With r2SCAN, we obtain for Sc substituting for Hf in HfNiAuAl (P-3m1) (1 in 8) a unit-cell parameter a of 4.240 Å, a unit-cell parameter c of 8.346 Å, an average distance from the dopant site to its nearest neighbor of 2.548 Å and a relative change in volume per atom of 0.047 %.